First-principles data

[PBE0-D3(BJ)//ωB97X-D3(BJ)] gaseous 1-C4H8, name: 1-butene: vertical IP = 9.58 eV, ionization energy (adiabatic) = 9.20 eV
[dielectric-dependent r²SCAN hybrid on r²SCAN geometries] aluminium nitride (P6₃mc), threading mixed dislocation (TMD), 1/3⟨11-23⟩(1-100) slip system, dislocation line along [0001], lowest-energy core configuration found, dipole supercell with cores 17 Å apart (remark: not checked against measurements; a split core, whose energy depends on the cell; the lowest core is split in two, so its energy depends on the cell): E/L (core + elastic), average over two unlike cores = 4.455 eV/Å
[HSE06 on r²SCAN geometries] amorphous ternary oxide containing indium and zinc in a mole ratio of 2 to 1, In atom (bonded to 6 O; to 5 O without the defect; 2.55 Å from the defect) at interstitial H (charge -1; as a hydroxyl; nearest metals In at 2.5 Å, In at 2.8 Å, In at 2.8 Å, In at 3.1 Å and In at 3.4 Å) (remark: such values missed their lab check, which had only other elements; a learned potential made the glass; metals trap two of the electrons, and in HSE06 such forms are almost never as stable as charge +1; includes a lasting rearrangement of the glass): quadrupole coupling constant C_Q of ¹¹⁵In = 120 MHz
[ωB97M-V/SMD//B3LYP-D4] reaction of H₃PO₄ with In(OH)F(H₂O)–OIn(OH)₂(H₂O) (model compound for In₂O₃) that cleaves the In–O linkage in aqueous solution, 3 addl. explicit H2O, 1 M etchant, alt. path (not lowest found), ligand association at the metal first (remark: this method missed its lab check; the metal has fewer neighbors than in many solids, so may react far more easily than its film; the metal may hold too few waters; ωB97M-V's barriers on metals are below measured ones; forms with a further bridge, which can be much lower, were left out): Gibbs free energy barrier at 25 °C (largest rise from the reactants or any preceding minimum) = 57.1 kJ mol⁻¹
[optB88-vdW//r²SCAN+rVV10] bare Ru(0001), reaction [C6H13S]* + HfCl4 → Cl* + [C6H13S]HfCl3* at a full inhibitor layer of hexanethiol (bound by HexSH → C6H13S* + ½ H2; 5.7 per nm²), less one molecule per cell,, 1.57 nm² cell (remark: not checked against measurements): final-state energy with products adsorbed, relative to reactants at infinite separation = -0.73 eV, ΔE_r for non-interacting reactants going to non-interacting products = 2.36 eV
[r²SCAN + T-matrix and Boltzmann transport] cubic BAs (F-43m), vacancy on B's site, charge -3, no free-carrier scattering, 1e20 defects/cm³ (remark: this method missed its lab check on dopants that give free carriers; a lower structure may have been missed; this charge state may not be the stable one): reduction in lattice thermal conductivity at 300 K = 92 %, additional thermal resistivity at 300 K = 8.2 m K/kW
[r²SCAN on HSE06 geometries] diamond cubic elemental silicon, Nbᵢ, charge 0, spin 1/2, about C3v symmetry, nucleus: Si with 4 Si at 2.31 to 2.35 Å, 4.84 Å from the atom with the most spin (remark: sensitive to the k-mesh): spin density integrated over the atom's Voronoi cell = 0.032 electrons
[r2SCAN] amorphous multicomponent oxide with In, Ga and Zn cations in a mole ratio of 4:2:3, In atom (with a share of the trapped electrons; neighbours O at 2.06, 2.21 and 2.24 Å; nearest metal In at 2.84 Å; 4.22 Å from the defect) at interstitial H (charge -1; as a hydroxyl; nearest metals Zn at 2.4 Å, In at 2.6 Å, In at 2.6 Å, In at 3.0 Å and In at 3.0 Å) (remark: a learned potential made the glass; it may ionize in a larger cell; metals trap two of the electrons, and in HSE06 such forms are almost never as stable as charge +1; includes a lasting rearrangement of the glass): number of s electrons gained within the atom's sphere on introducing the defect = 0.22
[ωB97M-V//ωB97X-D3(BJ)] gas-phase dissociative electron attachment e⁻ + InCl(OiPr) → In(OiPr) + Cl⁻ (remark: not checked against measurements): thermodynamic threshold (T = 0 K) = -1.53 eV
[ωB97M-V//ωB97X-D3(BJ)] an intermediate of the gas-phase silylation Ir(acac)(cod) + Si2H6 → Ir(SiH3)(cod) + SiH3OC(CH3)(CHC(CH3)(O)), singlet, whose only reacting bonds are the old Ir-O and the new Ir-Si; acac: acetylacetonate, cod: 1,5-cyclooctadiene (remark: not checked against measurements): relative enthalpy ΔH at 298 K (isolated reactants taken as zero) = -89.3 kJ mol⁻¹
[r²SCAN + transition-state theory] V_O in a-In-Zn-O (In:Zn = 1:5), averaged over samples (remark: a learned potential made the glass; not checked against measurements): trap-limited defect diffusivity at 100 °C as log10(D in cm²/s), E_F at the CBM, trapping in charge state 0 = -17.3, trap-limited defect diffusivity at 200 °C as log10(D in cm²/s), E_F at the CBM, trapping in charge state 0 = -13.9, trap-limited defect diffusivity at 300 °C as log10(D in cm²/s), E_F at the CBM, trapping in charge state 0 = -11.7, trap-limited defect diffusivity at 400 °C as log10(D in cm²/s), E_F at the CBM, trapping in charge state 0 = -10.1
[rev-vdW-DF2//r²SCAN+rVV10] SiF₄ adsorbate on the clean (110) face of rutile-structured TiO₂, undissociated, 0.87 molecules/nm² (remark: not checked against measurements; depends on the slab's thickness; at best metastable, as a reacted form is lower in r2SCAN+rVV10): adsorption energy (negative if bound) = -0.48 eV
[HSE06 on r²SCAN geometries] amorphous multicomponent oxide with In, Ga and Zn cations in a mole ratio of 1:1:4, O atom (bonded to 1 In and 3 Zn; 3.08 Å from the defect) at interstitial H (charge +1; as a hydroxyl; nearest metals Zn at 2.3 Å, Ga at 2.5 Å, Zn at 2.5 Å, In at 2.6 Å and Zn at 2.9 Å) (remark: such values missed their lab check; a learned potential made the glass; includes a lasting rearrangement of the glass): ¹⁷O quadrupole coupling constant (C_Q) = -3.31 MHz
[harmonic transition-state theory on RPBE//rev-vdW-DF2] Si₂H₆* → SiH₃SiH₂* + H* on Mo(110) precovered with 8.9 Cl/nm², supercell area of 1.12 nm² (remark: the layer rearranges into a higher form than its reference, and a lower one may exist; the barrier may be far too high, as the top wasn't joined to the reactant; getting through the layer probably has a higher barrier; no saddle, as the path falls straight to the products): base-10 logarithm of the reaction probability per incident gas molecule at 300 °C, if not blocked by the layer = -19.8
[r2SCAN] vacancy-compensated Yb-doped Pca2₁ ZrO₂, Yb on 18.8% of cation sites and vacancies on 4.69% of O sites, zero stress, single Zr₂₆Yb₆O₆₁ SQS, single domain, axis 1 ∥ long axis, axis 3 ∥ P (fluorite reference) (remark: not checked against measurements; the polar phase is strongly distorted): piezoelectric tensor element e31 = 0.40 C m⁻², piezoelectric tensor element e32 = -0.77 C m⁻², piezoelectric tensor element e15 = 0.17 C m⁻², piezoelectric tensor element e24 = 0.55 C m⁻²
[transition-state theory on optB88-vdW//r²SCAN+rVV10] bare Cu(111), RuO4 adsorbed on a full inhibitor layer of methanethiol (bound by MeSH → CH3S* + ½ H2; 6.1 per nm²), less one molecule per cell,, 1.48 nm² cell, gas at 10 Pa (remark: not checked against measurements; the inhibitors move aside, over an unknown barrier; with estimated vibrations): log10 θ_mol,eq (fractional, non-reactive) at 250 °C = 0.0
[r2SCAN] Ru segregant at the N-terminated Cu(111)/WC-type TaN(0001) coincidence interface, lowest-energy site, one solute atom per 0.66 nm², 4:3 surface unit cell match, twist angle 30°, TaN strain -0.6% and -0.6% (remark: an idealized interface, with no sites tried inside the TaN): d_min(Ru-N) at the Ru solute = 2.05 Å, d_min(Ru-Cu) at the Ru solute = 2.50 Å, q_Bader of the Ru solute = 0.32 e, m_Hirshfeld of the Ru solute = 0.00 Bohr magnetons, Voronoi atomic volume of segregated Ru = 11.0 Å³
[PBEsol] vacancy-compensated Sm-doped Pca2₁ ZrO₂, Sm on 18.8% of cation sites and vacancies on 4.69% of O sites, zero stress, single Zr₂₆Sm₆O₆₁ SQS, single domain, axis 1 ∥ long axis, axis 3 ∥ P (fluorite reference) (remark: not checked against measurements; the polar phase is strongly distorted): d33 = 0.7 pm/V, d31 = 1.7 pm/V, d32 = -2.2 pm/V, d15 = 3.8 pm/V, d24 = 11.1 pm/V, piezoelectric strain coefficient d33,f of a laterally clamped film, along c = 0.30 pm/V
[r²SCAN+rVV10//rev-vdW-DF2] Mo–Br bond scission of MoBr* to Mo* + Br* over the Si termination of Mo₅Si₃(110) (remark: the same calculation in rev-vdW-DF2 missed its lab check; the barrier may be too low, as DFT didn't follow the whole path): activation barrier relative to the adsorbed reactant = 1.43 eV
[PBE0-D3(BJ)//ωB97X-D3(BJ)] gaseous AlH3(NEtMe2), name: (ethyldimethylamine)trihydridoaluminium (DMEAA) (remark: not checked against measurements): vertical IP = 9.40 eV, ionization energy (adiabatic) = 8.28 eV
[LAK on r²SCAN geometries] amorphous InGaZnO4, O atom (bonded to 3 Ga and 1 Zn; 3.10 Å from the defect) at an O vacancy holding two H (charge 0; as two H on metals; the missing O was bonded to 2 In, 1 Ga and 1 Zn; nearest metals Ga at 2.1 Å, In at 2.2 Å, Zn at 2.3 Å, In at 2.5 Å and Zn at 3.2 Å) (remark: such values missed their lab check; a learned potential made the glass): ¹⁷O quadrupole coupling constant (C_Q) = 2.14 MHz
[ωB97M-V//PBE0-D3(BJ) in PySCF] gas-phase reaction AlMe2(NEt2) → AlHMe2 + EtN=CHMe (remark: not checked against measurements; the saddle lies below the separated products): ΔH^‡(298 K), single step = 140.9 kJ mol⁻¹
[DD-PBE0 on HSE06 geometries] α-quartz silicon(IV) oxide (P3₂21), Os_Si, charge +1, spin 1/2, about C2 symmetry, nucleus: Si with 4 O at 1.59 to 1.67 Å, 3.15 Å from the atom with the most spin, mean of 2 alike: spin density integrated over the atom's Voronoi cell = 0.005 electrons
[PBEsol on r²SCAN+rVV10 geometries] MFM capacitor at V = 0 (film: Pca21 Hf₀.₅Zr₀.₅O₂ (111), both electrodes: Ru (0001)), thickness: 6 cation planes, alloy: ordered, electrodes: hcp Ru strained to the film, model: abrupt single-domain, P reference: cubic fluorite, top interface: +1/2 N per outermost cation, P direction: bottom to top (remark: not checked against measurements): n-type Schottky barrier shift at the top interface with respect to the stoichiometric case = 0.14 eV